First-principles data

compound & space group & method & result & expt. \\
\hline
Ta₅AlB₂ & I4/mcm, no. 140 & r2SCAN meta-GGA & elastic constant (C11) 446 GPa; elastic constant (C12) 118 GPa; elastic constant (C13) 135 GPa; elastic constant (C33) 395 GPa; elastic constant (C44) 167 GPa; elastic constant (C66) 147 GPa & - \\
filled skutterudite YbFe₄P₁₂ & - & r2SCAN meta-GGA & log moment slope with log volume 3.55; hydrostatic bulk modulus 158 GPa & bulk modulus = 167 GPa (filled skutterudite, high-pressure X-ray diffraction) \\
La2GaSi & Amm2 & r2SCAN meta-GGA & magnetisation 0.11 T; spin polarisation at Fermi level 52 % & - \\
Rb₆PuO₆ & R3̄, no. 148 & r2SCAN meta-GGA & distance to the next valence band of its spin 0.82 eV; distance to the valence top of the other spin 1.35 eV & - \\
CsNaNpF₆ & P3̄1c, no. 163 & r2SCAN meta-GGA & magnetisation 0.17 T & - \\
Ni8AlGe2 & C2/m & r2SCAN meta-GGA & resistivity times mean free path along worst axis 10.8 ×10⁻¹⁶ Ω m² & - \\
K₃AmSi₂O₇ & Cmcm, no. 63 & r2SCAN meta-GGA & magnetisation 0.33 T & - \\
Mn₂O₃F & Cmcm, no. 63 & r2SCAN+U & electron density of states mass 0.48 m_e; effective density of conduction states at 300 K 8.3e+18 per cm³; distance to the next conduction band of its spin 1.00 eV; distance to the conduction bottom of the other spin 1.88 eV; hole mass 2.5 m_e; hole density of states mass 5.2 m_e & - \\